Na6AsBi in P-6m2, no. 187, (11-20) surface plane, film thickness 5.2 Å
functional: HISS
E_vac − E_CBM: 2.24 eV

WIr2In in P4/mmm
functional: GGA-PBEsol
density of states N(E) averaged over approximately EF ± 0.2 eV: 0.437 states/eV per atom
average band velocity magnitude at EF: 6.987 10⁵ m/s
Voigt–Reuss–Hill shear modulus: 116.7 GPa
Young's modulus (Voigt–Reuss–Hill average): 303.7 GPa
elastic tensor component C11: 495.1 GPa
elastic tensor component C12: 119.4 GPa

Ni6AuZn5 in P2/m, (001) surface, 18.7 Å film
functional: vdW-DF-cx
density of states N(E) averaged over approximately EF ± 0.2 eV: 0.437 states/eV per atom

TaCo3Al2 in P4/mmm, no. 123
functional: TM
remark: doubtful: the average over energy may be far from the value at the Fermi level itself, and can even change the other way
density of states N(E) averaged over approximately EF ± 0.4 eV: 0.542 states/eV per atom

RbTlI2 in R-3m, no. 166, (10-10) surface plane, film thickness 7.2 Å
functional: N12-SX
theoretical direct gap Eg,dir: 3.134 eV

Zr5Pb3 in P63/mcm, no. 193, substitutional hafnium on the zirconium site (8-fold site), 1/20 substitution
functional: HISS
density of states N(E) averaged over approximately EF ± 0.4 eV: 0.438 states/eV per atom

NbW3Mo2 in Imma, (110) surface, 6.1 Å film
functional: SevenNet-l3i5 (machine-learned potential)
E_surf: 3.90 J/m²

Sc2RuZn2 in I4/mmm, no. 139, (101) surface plane, film thickness 6.3 Å
functional: r²SCAN
mean nearest-neighbor separation: 2.571 Å
slab thickness d between the centres of the outermost atoms: 5.155 Å
minimum interatomic distance: 2.476 Å

La2FeSnO6 in R-3, (11-20) surface, 11.6 Å film
functional: GGA-PBEsol
remark: not the ground state
ionization energy: 4.63 eV

TiTa2Se4 in C2/m, (110) surface, 13.1 Å film
functional: r²SCAN
density of states N(E) averaged over approximately EF ± 0.2 eV: 0.271 states/eV per atom
spin polarization near the Fermi level: 75.85 %
largest atomic spin magnetic moment: 1.284 Bohr magnetons

BaAg2BSe4 in I-42m, no. 121, substitutional carbon on the boron site, 1/4 substitution
functional: r2SCAN+SOC
remark: doubtful: it includes the strain energy of another functional's geometry
substitution energy E_sub: 2.47 eV

rubidium ozonide in P21/c, no. 14, (001) surface plane, film thickness 11.2 Å
functional: HSE
theoretical bandgap energy: 1.32 eV

MoW2Mn6Si3 in C2/m
functional: HSEsol
volume per atom: 11.5 Å³/atom

HfZrBi in I4mm, (110) surface, 10.6 Å film
functional: HSEsol+SOC
electron work function: 3.85 eV

Sc4Ru2PdGa in R-3m, Ir substituting for Ru, 1 in 8
functional: GGA-PBEsol
density of states N(E) averaged over approximately EF ± 0.4 eV: 0.518 states/eV per atom

WHfTiS6 in P312, no. 149
functional: HSE
remark: doubtful: it includes the strain energy of another functional's geometry
formation enthalpy: -1.02 eV atom⁻¹